crystal, symmetry, case, functional, mean distance to the nearest neighbour [Å], mean distance from the V site to its 9 nearest neighbours [Å]
orthorhombic VPSe, Immm, same cell size and shape as NbPSe, PBEsol, 2.538, 2.644